Simulation summary

tetragonal MoO2 (100) deposited on orthorhombic NiGe (001)
functional: r²SCAN+rVV10
ideal work of separation: 1.10 J m-2
minimum interfacial distance: 1.83 Å
ΔΦ (MoO2 relative to NiGe): 1.75 eV

R-3 Pd20Te7(01-12) on Fd-3m MgAl2O4(110)
functional: r²SCAN+rVV10
remark: this method failed a lab check: work of separation
ideal work of separation: 0.97 J m-2

cubic RuAl (100) deposited on cubic Cs2TeBr6 (100)
functional: r²SCAN+rVV10
remark: this method failed a lab check: work of separation
ideal work of separation: 0.55 J m-2

Pa-3 PdAs2(110) on P6/mmm NbB2(10-11)
functional: r²SCAN+rVV10
ideal work of separation: 1.94 J m-2
minimum interfacial distance: 2.00 Å
ΔΦ (PdAs2 relative to NbB2): 0.34 eV

orthorhombic TiB (001) deposited on cubic VRh3 (100)
functional: r²SCAN+rVV10
ideal work of separation: 5.13 J m-2
minimum interfacial distance: 2.07 Å
ΔΦ (TiB relative to VRh3): -1.44 eV

tetragonal WSi2 (001) deposited on cubic RbAu (110)
functional: r²SCAN+rVV10
remark: this method failed a lab check: work of separation
ideal work of separation: 1.44 J m-2

rhombohedral Ni3Se2 (01-12) deposited on orthorhombic Si2CN4 (100)
functional: r²SCAN+rVV10
remark: this method failed a lab check: work of separation
ideal work of separation: 0.62 J m-2

monoclinic ZrSe3 (001) deposited on tetragonal AlInP2 (001) [zincblende (100)]
functional: r²SCAN+rVV10
ideal work of separation: 0.31 J m-2
minimum interfacial distance: 2.70 Å
interface dipole: 0.26 eV

cubic V (110) deposited on tetragonal Pd4Se (001)
functional: r²SCAN+rVV10
ideal work of separation: 5.07 J m-2
minimum interfacial distance: 2.45 Å
ΔΦ (V relative to Pd4Se): 0.23 eV

Fm-3m TaC(100) on P63mc Al4SiC4(10-10)
functional: r²SCAN+rVV10
remark: this method failed a lab check: work of separation
ideal work of separation: 1.99 J m-2

cubic RbCl (100) deposited on tetragonal AgAlTe2 (101)
functional: r²SCAN+rVV10
ideal work of separation: 0.29 J m-2
minimum interfacial distance: 2.25 Å
interface dipole: -1.82 eV

rhombohedral SrCN2 (01-12) deposited on rhombohedral RbLuO2 (10-11)
functional: r²SCAN+rVV10
ideal work of separation: 0.63 J m-2
minimum interfacial distance: 2.51 Å
interface dipole: 2.65 eV

rhombohedral Cr2O3 (0001) deposited on trigonal SrGeTeO6 (0001)
functional: r²SCAN+rVV10
ideal work of separation: 1.12 J m-2
minimum interfacial distance: 2.43 Å
interface dipole: 3.20 eV

tetragonal Cu2CdGeTe4 (001) deposited on tetragonal CaHCl (001)
functional: r²SCAN+rVV10
ideal work of separation: 0.20 J m-2
minimum interfacial distance: 2.86 Å
interface dipole: 0.38 eV

Fm-3m PtIn2(111) on R3m InSe(0001)
functional: r²SCAN+rVV10
remark: this method failed a lab check: work of separation
ideal work of separation: 0.40 J m-2

orthorhombic ZnSb (100) deposited on monoclinic Bi2O3 (10-1)
functional: r²SCAN+rVV10
ideal work of separation: 0.44 J m-2
minimum interfacial distance: 1.95 Å
interface dipole: 1.08 eV

Pb(111) on Pt2Si(112) (ThH2 structure)
functional: r²SCAN+rVV10
ideal work of separation: 1.81 J m-2
W_ad (capped at 2γ_metal): 0.93 J m-2
contact angle: 0 degrees
interface spacing: 2.23 Å

Fm-3m LaBi(100) on P6/mmm YSi2(11-20)
functional: r²SCAN+rVV10
ideal work of separation: 0.94 J m-2
minimum interfacial distance: 2.99 Å
ΔΦ (LaBi relative to YSi2): 0.12 eV

I4/mmm Pt2Si(101) on I41/amd GdVO4(110)
functional: r²SCAN+rVV10
remark: this method failed a lab check: work of separation
ideal work of separation: 0.66 J m-2

CuPd(110) on CoSi(001) (FeSi structure)
functional: r²SCAN+rVV10
remark: this method failed its lab check
ideal work of separation: 3.67 J m-2
W_ad (capped at 2γ_metal): 3.67 J m-2
contact angle: 28 degrees

cubic TiPtSn (110) deposited on rhombohedral RbHoSe2 (10-14)
functional: r²SCAN+rVV10
ideal work of separation: 0.97 J m-2
minimum interfacial distance: 2.61 Å
interface dipole: 1.38 eV

Ce(001) on KMgF3(110) (cubic perovskite structure)
functional: r²SCAN+rVV10
remark: this method failed a lab check: a work of adhesion's change between two substrates
ideal work of separation: 0.87 J m-2
W_ad (capped at 2γ_metal): 0.87 J m-2
contact angle: 114 degrees

BN (110) (zinc blende structure)/RuAl (110) interface
functional: r²SCAN+rVV10
remark: this method failed its lab check
ideal work of separation: 2.06 J m-2
W_ad (capped at 2γ_metal): 2.06 J m-2
contact angle: 104 degrees

R-3m YOF(0001) on Fm-3m PbS(111)
functional: r²SCAN+rVV10
ideal work of separation: 0.17 J m-2
minimum interfacial distance: 2.94 Å
interface dipole: -0.10 eV